First-principles data

With r2SCAN, we obtain for orthorhombic Al4CuMg [Cmcm, No. 63] an interband ε2 (3 eV) of 14 and an interband ε2 (5 eV) of 2.9.
With r2SCAN, we obtain for VCoAl [Cmcm] an interband ε2 (3 eV) of 18 and an interband ε2 (5 eV) of 10.
With r2SCAN, we obtain for RuB [Immm] an interband ε2 (3 eV) of 11 and an interband ε2 (5 eV) of 13.
Calculations on MgNi2Al3 [P4/mmm] with r2SCAN yield an interband ε2 (3 eV) of 15 and an interband ε2 (5 eV) of 6.5.
With r2SCAN, we obtain for cubic InAgPdCa [F-43m, No. 216] an interband ε2 (0.5 eV) of 29, an interband ε2 (0.75 eV) of 41, an interband ε2 (1 eV) of 23, an interband ε2 (1.25 eV) of 17, an interband ε2 (1.5 eV) of 17 and an interband ε2 (2 eV) of 4.3.
Calculations on Ba2AgAu4Sn3 [P-4m2] with r2SCAN yield an interband ε2 (3 eV) of 7.8 and an interband ε2 (5 eV) of 5.9.
With r2SCAN, we obtain for LiCrAsO [Pmma] an interband ε2 (3 eV) of 9.1 and an interband ε2 (5 eV) of 7.2.
With r2SCAN, we obtain for tetragonal SnGaAu2Sr [P4/nmm, No. 129] an interband ε2 (3 eV) of 9.3 and an interband ε2 (5 eV) of 5.8.
Calculations on Mg2AgIn [P4/mmm] with r2SCAN yield an interband ε2 (3 eV) of 6.4 and an interband ε2 (5 eV) of 1.5.
Calculations on tetragonal BiSn3Mg4Ba2 [P-4m2, No. 115] with r2SCAN yield an interband ε2 (3 eV) of 19 and an interband ε2 (5 eV) of 5.1.
With r2SCAN, we obtain for TiRh6Zn5 [Cmmm] an interband ε2 (3 eV) of 17 and an interband ε2 (5 eV) of 7.4.
Calculations on SrCaMgAl [F-43m] with r2SCAN yield an interband ε2 (3 eV) of 5.6 and an interband ε2 (5 eV) of 2.3.
Calculations on tetragonal In3NiBa [I4mm, No. 107] with r2SCAN yield an interband ε2 (0.5 eV) of 42, an interband ε2 (0.75 eV) of 40, an interband ε2 (1 eV) of 29, an interband ε2 (1.25 eV) of 23, an interband ε2 (1.5 eV) of 20 and an interband ε2 (2 eV) of 15.
Calculations on orthorhombic Al9Pt2Sr3 [Immm, No. 71] with r2SCAN yield an interband ε2 (3 eV) of 13 and an interband ε2 (5 eV) of 5.9.
Calculations on monoclinic SbP2 [C2/m, No. 12] with r²SCAN+rVV10 yield an interband ε2 (3 eV) of 16 and an interband ε2 (5 eV) of 13.
With r2SCAN, we obtain for MgRhCuZn [F-43m] an interband ε2 (0.5 eV) of 47, an interband ε2 (0.75 eV) of 30, an interband ε2 (1 eV) of 8.9, an interband ε2 (1.25 eV) of 8.1, an interband ε2 (1.5 eV) of 11 and an interband ε2 (2 eV) of 11.